formula	symmetry	system	functional	volume [Å³ per atom]
rhombohedral Hg3MgSe4	R3m	-	r2SCAN	29
orthorhombic TiHfSi4	F222	biaxially strained by +1.2% in the (001) plane	PBEsol	15